PBEsol on HSE06 geometries predicts that Si_Al–Ti_Al in wurtzite AlN (charge 0, spin 1, about C1 symmetry, nucleus: Al with 4 N at 1.84 to 1.90 Å, 3.16 Å from the atom with the most spin) (remark: the isotropic part lacks core polarization) has an isotropic component of the aluminum-27 hyperfine interaction of 11.2 MHz and a b(²⁷Al) = (A_∥ − A_iso)/2 of 0.75 MHz.
DD-PBE0 on HSE06 geometries gives the point defect Os_Zr in monoclinic O₂Zr (charge -3, spin 1/2, about C1 symmetry, nucleus: Zr with 7 O at 2.10 to 2.25 Å, 2.9 Å from the atom with the most spin) (remark: hardly checked against measurements for such a metal; this charge is never the stable one; the isotropic part is numerically unsure by about 3 MHz; the isotropic part lacks core polarization) an isotropic component of the ⁹¹Zr hyperfine tensor of -3.63 MHz.
HISS gives the point defect Ge_Y in cubic O₃Y₂ (6-coordinate Y site, mean Y–O bond length 2.28 Å, spin-only moments 1 μB (charge -2) and 0 μB (charge -3)) (remark: such values missed their lab check) an E_opt (vertical), electron photoionization to the conduction band from charge -3 of 1.40 eV.
r2SCAN+rVV10 predicts that ferroelectric orthorhombic (Pca2_1) Hf₀.₅Zr₀.₅O₂(111) sandwiched between short-circuited Ir(111) electrodes (6 cation planes thick, ordered alloy, fcc Ir strained to fit the film, abrupt single-domain model, polarization counted from cubic fluorite, with 1/2 N added for each outermost cation at its top interface, at the bottom electrode) (remark: this method missed its lab check; includes any change in the interface's bonding) has a Φ_n(P away from electrode) − Φ_n(P toward electrode) of -0.17 eV and an effective electrode screening length (λ_eff) of -0.026 angstrom.